With r2SCAN+rVV10, we obtain for an inhibitor layer of FC6H4NH2 (bound by FC6H4NH2 + OH* → C6H5NF* + H2O) on amorphous HfO2 surface bearing 6.7 OH groups per nm² (1.19 nm² slab cell, inhibitor loading 0.8 molecules/nm²) (remark: one patch of a glass that a learned potential made) a highest occupied state of the slab referenced to the vacuum level of -4.92 eV and a lowest unoccupied eigenvalue of the slab, aligned to the vacuum level of -1.67 eV.